We ran MACE-MPA-0 (machine-learned potential) on TaB (Cmcm) (+3% shear strain between [100] and [010]) and found that its lowest q = 0 optical phonon frequency ν_opt (minus sign if imaginary) is 162.4 1/cm.

When SnZn4Se5 (Imm2) (+1% biaxial strain in the (001) plane, other dimensions held) is calculated with PBEsol, the lowest q = 0 optical phonon frequency ν_opt (minus sign if imaginary) is 23.62 1/cm.

We ran MACE-MPA-0 (machine-learned potential) on YPd6Zn (P4/mmm) and found that its lowest q = 0 optical phonon frequency ν_opt (minus sign if imaginary) is 75.97 1/cm.

We ran HSE06 on Ba3SrTa2O9 (P-3m1) (+2.4% biaxial strain in the (10-10) plane, other dimensions held) and found that its lowest q = 0 optical phonon frequency ν_opt (minus sign if imaginary) is -82.38 1/cm.